Calculated properties

formula, symmetry, case, theory, remark, result
gaseous Mo(CO)2, -, name: dicarbonylmolybdenum, ωB97M-V//ωB97X-D3(BJ), a ground state's spin is unsure, ground-state spin multiplicity 3
nitrogen at the coincidence-lattice interface between Mo(110) and bcc Ta(110), -, "A = 0.63 nm² per solute, coincidence lattice of 9:8 surface meshes, azimuthal rotation 19.5°, Ta strained by 1.1% and 1.1%", RPBE, "the same calculation in r2SCAN missed its lab check; an idealized interface, with no sites tried inside the Ta; an atom of the conductor has entered the other material", Rice-Wang change in the work of separation per solute atom (negative if embrittling) (solute on the Mo fracture surface) -0.53 eV
unsupported (100) nanosheet comprising 6 cationic layers of m-Hf₀.₅Zr₀.₅O₂ (P21/c), -, "hafnium and zirconium occupying alternate planes, 1 HF added to each face of the 27 Å² cell", r2SCAN+rVV10, not checked against measurements, "change from the bulk in the spacing between cation layers 1 and 2 (counted from the surface, mean of both faces) 0.5 %; change from the bulk in the spacing between cation layers 2 and 3 (counted from the surface, mean of both faces) 0.1 %; change from the bulk in the spacing between cation layers 3 and 4 (counted from the surface, mean of both faces) -0.1 %"
In-doped rutile TiO₂ with 1 In replacing Ti and 1 interstitial Li per 8 formula units, -, "lowest-energy config. found, stress = 0, SG P1, ideal rutile axes, a ≤ b", GGA-PBEsol, not checked against measurements; functionals disagree on how polar it is; undoped rutile TiO2 comes out much too soft; includes local shifts around the defects, mean polar displacement of Ti along a 0.026 Å; mean polar displacement of Ti along b 0.045 Å; mean polar displacement of Ti along c 0.017 Å
"SiH2(NEt2)2 adsorbed on hydroxylated anatase TiO2(001), with 4.7 terminal OH per nm²", -, associative (non-dissociative) adsorption at 0.39 nm⁻², r2SCAN+rVV10, "not checked against measurements; the real surface's reconstruction is left out; at best metastable, as a reacted form is lower in r2SCAN+rVV10", adsorption energy (negative if bound) -0.84 eV
LiMgAuSn, F-43m, r2SCAN structure, GGA-PBEsol, the lattice has imaginary phonons at 295 K in one or more functionals, mean Fermi velocity 9.54 ×10⁵ m/s
"Janus MoSSe monolayer (S-Mo-Se, Se facing up) on a single WSe₂ layer in AbA BcB registry", -, "registry given bottom first, anions in caps, strained to a shared lattice constant a", HSE06 on r2SCAN+rVV10 geometries, not checked against measurements, theoretical band gap 0.99 eV
interstitial F in amorphous In-Ga-Zn oxide (In:Ga:Zn = 1:4:1), -, "at a site where it rests at charge -1 as a fluoride ion, with F bonded to Ga at 2.02 Å, In at 2.11 Å, Fermi level at the conduction band minimum, against ½F2", HISS, a learned potential made the glass; not checked against measurements; one site in one model, formation energy (charge -1) -4.14 eV
"β-Si₃N₄(0001) (θ_F = 6.0 nm⁻², θ_NH = 6.0 nm⁻²)", -, "ligand transfer F* + BCl3 → Cl* + BFCl2, which hands Cl to a top Si atom (originally bonded to 3 N and 1 F), in-plane supercell area: 1.50 nm2", ωB97M-V//r2SCAN+rVV10 with a CCSD(T) cluster correction, r2SCAN+rVV10 missed its lab check on barriers, "activation barrier (from the adsorbed state) 1.71 eV; transition-state energy (relative to the separated reactants) 1.31 eV; reverse barrier (from the adsorbed products) 1.55 eV; overall barrier (largest rise from any state to a later one, desorption included) 1.71 eV"
amorphous Ga2O3, -, "O atom (bonded to 3 Ga; 3.66 Å from the defect) at interstitial H (charge -1; as H on metal; nearest metals Ga at 1.5 Å, Ga at 2.7 Å, Ga at 2.9 Å, Ga at 3.1 Å and Ga at 3.4 Å)", HSE06 on r2SCAN geometries, such values missed their lab check; a learned potential made the glass; usually not the lowest form at this charge, quadrupole coupling C_Q of ¹⁷O 5.07 MHz
TiF adsorbed on Si-terminated C54-TiSi2(111) precovered with 8.8 Si per nm², -, 1.36 nm² cell, RPBE//rev-vdW-DF2, the same calculation in rev-vdW-DF2 missed its lab check on clean surfaces, "formation energy (against Ti(s), HF(g) and H2(g)) -2.34 eV; change in adsorption energy from the clean surface (positive if weaker) -0.07 eV"
Si–Ge oxidation by HO₂⁻(aq) in SiGe modeled as the Si(GeH₃)₂(OH)-GeH₃ cluster, -, "3 extra explicit H2O, [etchant] = 1 M, multistep oxidation pathway", LC-ωPBE-D3(BJ)/SMD//B3LYP-D4, this method missed its lab check; ωB97M-V's barriers for Ge and SiGe are far above those from measured etch rates, "Gibbs energy barrier at 25 °C (largest rise from the reactants or any minimum reached first) 57.6 kJ/mol; log10 of the Eyring rate per bond in s⁻¹ (25 °C, 1 mol/L of etchant) 2.7"
Ga-Zn-O in the amorphous phase (Ga:Zn at. ratio 2:1), -, "Zn atom (bonded to 4 O and 1 H; to 5 O without the defect; 1.81 Å from the defect) at interstitial H (charge -1; as H on metal; nearest metals Zn at 1.7 Å, Zn at 1.8 Å, Zn at 1.9 Å, Ga at 3.1 Å and Ga at 3.5 Å)", r²SCAN, "not checked against measurements; a learned potential made the glass; usually not the lowest form at this charge; includes a lasting rearrangement of the glass; without the cell's charged background, about 0.2 eV higher per unit of positive charge; with the core hole its sign may differ", initial-state Zn 1s binding-energy shift (relative to its element's mean in the defect-free film) 0.30 eV; initial-state Zn 1s binding-energy shift (relative to the same atom without the defect) 0.73 eV
hexagonal lanthanum oxide, -, "N_O–v_O center, charge -1, on the O site with 6 La at 2.73 Å and the O site with 4 La at 2.37 to 2.45 Å, atom: O with 6 La at 2.65 to 2.83 Å and 1 N at 3.25 Å, 3.3 Å from the defect", HSE06 ΔSCF on r2SCAN geometries, such values missed their lab check, core-level O 1s binding-energy shift (relative to the same site in the perfect crystal) -0.16 eV; core-level O 1s binding-energy shift (relative to the mean over O's sites in the perfect crystal) -0.43 eV
In-Zn-O in the amorphous phase (In:Zn at. ratio 1:3), -, "In atom (bonded to 5 O; 4.00 Å from the defect) at an O vacancy holding one H (charge +1; as H on metal; the missing O was bonded to 1 In and 3 Zn; nearest metals Zn at 1.9 Å, Zn at 2.0 Å, In at 2.3 Å, Zn at 2.4 Å and Zn at 3.1 Å)", LAK on r2SCAN geometries, "such values missed their lab check, which had only other elements; a learned potential made the glass", quadrupole coupling C_Q of ¹¹⁵In 164 MHz
"germanium (100) surface, initially bare with p(2×2) buckled dimers, with 3.1 × 10¹⁴ F atoms/cm² adsorbed", -, "removal of one surface atom as GeF(g), in-plane supercell area: 1.28 nm2", rev-vdW-DF2//r2SCAN+rVV10, not checked against measurements; an upper bound, "removal energy (at the easiest site found, with any ligands taken from the surface) 3.37 eV"
gas-phase reaction Y(hmds)3 → Y(hmds)2 + hmds, -, hmds: bis(trimethylsilyl)amido, PBE0-D3(BJ), -, Y-N distance to the leaving ligand in the reactant 2.198 Å; total Wiberg-Mayer bond order to the leaving ligand 0.75; relaxed force constant of the bond that breaks 177 N/m; Bader charge on the leaving ligand in the reactant -0.71 e; electronic dissociation energy to unrelaxed fragments 528 kJ/mol
dissociation of adsorbed RhCl₃ into adsorbed RhCl₂ and Cl on the Al/Rh-terminated RhAl(110) surface, -, -, harmonic transition-state theory on optB88-vdW//rev-vdW-DF2, the same calculation in rev-vdW-DF2 missed its lab check on barriers; it probably has a faster way to split, "log10 of the forward rate constant in s⁻¹ (200 °C) 12.0; log10 of the forward rate constant in s⁻¹ (300 °C) 12.1; log10 of the forward rate constant in s⁻¹ (400 °C) 12.2; log10 of the backward rate constant in s⁻¹ (300 °C, per site at unit coverages) 4.4; log10 of the reaction probability per collision from the gas (300 °C) 0.0"
gas-phase reaction Ru(MeCp)(dmpd) + NH3 → Ru(MeCp)(NH2) + Hdmpd, -, "dmpd: 2,4-dimethylpentadienyl", ωB97M(2)//PBE0-D3(BJ), not checked against measurements, reaction enthalpy at 298 K 241.7 kJ/mol
the gas-phase dissociation C2HF3 → CHF=CF + F, -, parent molecule: trifluoroethylene, B2GP-PLYP-D3(BJ)//ωB97X-D3(BJ), not checked against measurements, bond dissociation energy at 0 K 5.42 eV
amorphous In-Ga-Zn-O (In:Ga:Zn = 1:3:6), -, "O atom (of a hydroxyl; neighbours Ga at 1.85 Å (which has 5 O), Ga at 2.04 Å (5 O); H at 0.982 Å; 0.98 Å from the defect) at interstitial H (charge +1; as a hydroxyl; nearest metals Zn at 2.4 Å, Ga at 2.4 Å, Ga at 2.5 Å, Ga at 2.5 Å and Zn at 2.6 Å), broadening = 1 eV, energy calibrated to expt. ZnO peak", r2SCAN with half a core hole, not checked against measurements; a learned potential made the glass; includes a lasting rearrangement of the glass, peak cross-section of the O K-edge absorption (1st of 2 peaks) 0.73 Mb; peak cross-section of the O K-edge absorption (2nd of 2 peaks) 1.80 Mb
otherwise H-passivated Si(001)-2×1 surface, -, "reaction GeCl4(g) → GeCl3* + Cl* (dissociative adsorption) at the two atoms of one dimer (bare Si and bare Si), 2.36 nm² simulation cell", transition-state theory on HSE06-D3(BJ)//r2SCAN+rVV10 with a ωB97M-V cluster correction, r2SCAN+rVV10 missed its lab check on barriers, "log10 of the rate constant of crossing the barrier in s⁻¹ (from the adsorbed state, 800 °C) 10.9; log10 of the rate constant of crossing the barrier in s⁻¹ (from the adsorbed state, 1000 °C) 11.1"
gaseous CoCl3⁻, -, "quartet, anion of: cobalt trichloride", ωB97X-D3(BJ), -, zero-point energy 0.082 eV
wurtzite GaN with 4.17% Li and 8.33% Hf on the cation sublattice, -, "fully relaxed, single Ga₄₂Hf₄Li₂N₄₈ SQS", r2SCAN+rVV10, -, density 6.453 g/cm³; effective polar phonon frequency (perpendicular to c) 542 cm-1; effective polar phonon frequency (along c) 506 cm-1
non-crystalline InGaZnO₄, -, "O atom (bonded to 1 In, 1 Ga and 1 Zn; 3.20 Å from the defect) at interstitial H (charge -1; as a hydroxyl; nearest metals Zn at 2.4 Å, Ga at 2.4 Å, Zn at 2.7 Å, In at 3.1 Å and In at 3.3 Å)", LAK on r2SCAN geometries, "such values missed their lab check; a learned potential made the glass; metals trap two of the electrons, and in HSE06 such forms are almost never as stable as charge +1; includes a lasting rearrangement of the glass", quadrupole coupling C_Q of ¹⁷O 4.17 MHz
reaction Ir(EtCp)(cod)(g) + 9/2 CH3CH(CH3)OH(g) → Ir(s) + 9/2 CH3C(CH3)O(g) + 15/2 C2H4(g), -, "cod: 1,5-cyclooctadiene", RPBE//rev-vdW-DF2, "this method missed its lab check, putting depositions too far uphill", electronic reaction energy 3.16 eV; reaction free energy with each gas at 1 bar (200 °C) -3.43 eV; reaction free energy with each gas at 1 bar (300 °C) -4.64 eV; reaction free energy with each gas at 1 bar (400 °C) -5.84 eV
amorphous In-Ga-Zn-O (In:Ga:Zn = 3:1:2), -, "In atom (bonded to 5 O; 2.94 Å from the defect) at interstitial H (charge -1; as a hydroxyl; nearest metals Zn at 2.4 Å, Zn at 2.4 Å, In at 2.6 Å, In at 2.7 Å and In at 2.9 Å)", r²SCAN, "not checked against measurements; a learned potential made the glass; the structure isn't a minimum in HSE06; it may ionize in a larger cell; metals trap two of the electrons, and in HSE06 such forms are almost never as stable as charge +1; includes a lasting rearrangement of the glass; without the cell's charged background, about 0.2 eV higher per unit of positive charge; with the core hole its sign may differ", initial-state In 1s binding-energy shift (relative to its element's mean in the defect-free film) -0.30 eV; initial-state In 1s binding-energy shift (relative to the same atom without the defect) -0.09 eV
"silanol-terminated SiO₂ (α-cristobalite, (101) face) with 4.9 single ≡Si–OH sites per nm²", -, "N atom (in C4H13N2Si; bonded to 2 C and Si) of the adsorbed product of the step O-H* + SiH(NMe2)3 → O-SiH(NMe2)2* + HNMe2, areal coverage of 0.61 per square nanometer", PBEsol ΔSCF on r2SCAN+rVV10 geometries, not checked against measurements; the product may have lower forms, core-level N 1s binding-energy shift (relative to N bonded to 2 C and Si in gaseous SiH(NMe2)3) 0.46 eV
the gas-phase ligand exchange SiHCl3 + Zn(C2H5)2 → SiHCl2CH2CH3 + Zn(C2H5)Cl, -, -, PBE0-D3(BJ)//ωB97X-D3(BJ), not checked against measurements, "activation enthalpy at 298 K (from separated reactants, singlet path) 59.0 kJ/mol"
perovskite SrTiO3 with 1 La for Sr and 1 Al for Ti in 4 formula units, -, "lowest arrangement found, (001) film clamped to the lattice of SrMoO3, space group P1", DFT-LDA, not checked against measurements; for one orientation of the dopants, strain energy relative to the stress-free cell 79.3 meV per formula unit; mean in-plane stress (positive if tensile) 7.7 GPa; imposed biaxial strain (positive if tensile) 2.45 %
amorphous In-Ga-Zn oxide (In:Ga:Zn = 4:2:3), -, "In atom (neighbours O at 2.11, 2.14, 2.30, 2.35, 2.39 and 2.56 Å; nearest metal Ga at 3.03 Å; 2.07 Å from the defect) at an O vacancy (charge +1; the missing O was bonded to 2 In and 1 Ga; nearest metals Ga at 1.7 Å, In at 2.0 Å, In at 2.1 Å, In at 3.1 Å and Ga at 3.2 Å)", HSE06 on r2SCAN geometries, a learned potential made the glass; this form is never the stable one in HSE06, net s spin on the atom (in its PAW sphere) 0.040 electrons; net p spin on the atom (in its PAW sphere) 0.036 electrons; net d spin on the atom (in its PAW sphere) 0.009 electrons
"free-standing HfO₂ slab (parent phase: polar orthorhombic Pca21, orientation: (101), cation layers: 8)", -, "c-axis polarization, 1 H₂O added to each side of the slab, in-plane cell area 36 Å²", r2SCAN+rVV10, not checked against measurements; it may have no barrier to the lower form; only metastable, effective coordination number in cation layer 1 (counted from the polarization's positive face) 5.9; effective coordination number in cation layer 2 (counted from the polarization's positive face) 6.3; effective coordination number in cation layer 3 (counted from the polarization's positive face) 6.7; effective coordination number in cation layer 4 (counted from the polarization's positive face) 6.5; effective coordination number in cation layer 5 (counted from the polarization's positive face) 6.3; effective coordination number in cation layer 6 (counted from the polarization's positive face) 6.5